Simulation summary

Compound & Space group & Theory & Bulk modulus [GPa] \\
\hline
Li$_{2}$Si & R-3m & r2SCAN+rVV10 & 34 \\
BeCu$_{2}$GeSe$_{4}$ & I-42m & r2SCAN+rVV10 & 75 \\
La$_{3}$OSc & Pm-3m & r2SCAN+rVV10 & 60 \\
Cu7Zn4Si & P-1 & DFT-r2SCAN & 143 \\